Computed values

beta-Ga2O3 in C2/m, Mo on Ga's site, charge +1, spin 1, on the Ga site with 6 O at a mean 2.00 Å, about C1 symmetry, nucleus: Mo with 6 O at 1.94 to 2.11 Å, part of the defect and with the most spin by hybrid DFT (HSE06) (remark: not checked against measurements) => quadrupole coupling eQVzz/h of ⁹⁵Mo 6.96 MHz, field-gradient asymmetry η 0.53
alpha-aluminum(III) oxide, Mo_{i}, charge +1, spin 1/2, about Ci symmetry, nucleus: Mo with 6 O at 2.12 to 2.14 Å and 2 Al at 2.26 Å, part of the defect and with the most spin by PBEsol on HSE06 geometries (remark: not checked against measurements) => quadrupole coupling eQVzz/h of ⁹⁵Mo -6.23 MHz
tetragonal rutile tin(IV) oxide, Mo_{Sn}, charge +1, spin 1/2, about D2h symmetry, nucleus: Mo with 6 O at 1.94 to 1.99 Å, part of the defect and with the most spin by PBEsol on HSE06 geometries (remark: not checked against measurements; the sign means little, as η is near 1) => quadrupole coupling eQVzz/h of ⁹⁵Mo -3.21 MHz